Calculated properties

crystal; space group; theory; net spin moment [μB/atom]
GeAs4Se; P3m1; r2SCAN+rVV10; 0.00